| Crystal | Symmetry | Case | lab value | Functional | Remark | Result |
|---|---|---|---|---|---|---|
| titanite (CaO<sub>5</sub>SiTi) | C2/c, no. 15 | - | CaO5SiTi (sphene): formation enthalpy = -619 kcal/mol | r2SCAN | - | E<sub>f</sub> -3.3 eV per atom |
| α-N<sub>4</sub>Si<sub>3</sub> | - | Mg at the Si position | - | r2SCAN, against HSE06's band edges | - | deepest defect energy level (above the VBM or below the CBM, whichever is closer) 1.91 eV; defect emission peak energy 3.41 eV; defect capture barrier E<sub>b</sub> (classical) 3.55 eV |
| ordered Mg<sub>0.2</sub>Cd<sub>0.8</sub>Se | I-4, no. 82 | - | - | HSE06 | - | calculated min. direct gap 1.94 eV; bandgap calculated with spin–orbit coupling (SOC) 1.80 eV |
| AsCdP | P4<sub>3</sub>2<sub>1</sub>2, no. 96 | (001) surface | - | r2SCAN | on (001), C next to Cd, H to P | r2SCAN dissociative adsorption energy of CH<sub>4</sub> (adjacent fragments) 1.21 eV |
| AgSc<sub>4</sub>Zn<sub>3</sub> | R-3m, no. 166 | (01-18) surface | - | r2SCAN | - | work function Φ 3.9 eV |
| As<sub>2</sub>Rb<sub>2</sub>Sn | Ibam, no. 72 | - | - | r2SCAN+rVV10 | - | mass per unit volume 4.07 g cm⁻³; formation energy with respect to competing phases -7 meV atom⁻¹; atomization energy per atom 2.80 eV per atom |
| Hf<sub>3</sub>N<sub>4</sub>Sc | Pm-3m, no. 221 | - | - | PBEsol | - | shear modulus μ 184 GPa; E 449 GPa |
| CaGePt<sub>3</sub> | P4mm, no. 99 | - | - | r2SCAN | - | magnetization M 0.0 μB per atom |
| As<sub>2</sub>Mg | I4<sub>1</sub>22, no. 98 | - | - | r2SCAN+rVV10 | - | shear modulus μ 20 GPa; E 52 GPa |
| Ce<sub>2</sub>CoCuGe<sub>4</sub> | Amm2, no. 38 | (100) surface | - | r2SCAN+rVV10 | - | surface formation energy 1.3 J m-2 |
| D019 MoRh<sub>3</sub> | P6<sub>3</sub>/mmc, no. 194 | - | - | r2SCAN | - | shear modulus μ 142 GPa; E 367 GPa |
| O<sub>4</sub>TiV<sub>2</sub> | Fd-3m, no. 227 | gap: own, wavelength: 589, thickness: 500 | - | r2SCAN+U with independent particles and r2SCAN+U's gap | - | absorption coefficient at 589 nm 20.22 per μm; maximum theoretical power conversion efficiency (PCE) of a solar absorber layer 500 nm thick 29.7 %; independent-particle electronic dielectric constant 7.11 |
| Bi<sub>2</sub>Se<sub>2</sub>Te | R3m, no. 160 | - | - | optB86b-vdW | - | interlayer slip barrier per unit area 3.70 meV Å⁻²; energy barrier for interlayer sliding at the more resistant gap if two exist 3.70 meV Å⁻² |
| Au7Zn | Fm-3m | neutral Zn vacancy, Zn-rich | - | r2SCAN | - | defect formation enthalpy ΔH<sub>f</sub> 0.8 eV |
| Ag<sub>3</sub>Au<sub>2</sub>Mg | R32, no. 155 | - | - | r2SCAN | - | magnetization M 0.0 μB per atom |
| Co<sub>5</sub>Fe<sub>6</sub>Mn | Cmmm, no. 65 | - | - | r2SCAN | - | shear modulus μ 101 GPa; E 255 GPa |